First-principles data

unsaturated bond on a Ga atom bonded to three N atoms, close to the interface of Al2O3 on Al0.25Ga0.75N(0001), 0.9 Å into the Al0.25Ga0.75N from interface 1, the Ga face, (0001), of Al0.25Ga0.75N against Al2O3, total charge 0, reaction: Ga-H + HF → Ga-F + H2 | HSE06 + transition-state theory with a kT/h prefactor (remark: one path at one site in one model; an end point may not be fully relaxed; not checked against measurements) | log10 kf (kf in s⁻¹, ZPE-corrected) at 125 °C 9.4 | log10 kf (kf in s⁻¹, ZPE-corrected) at 400 °C 11.1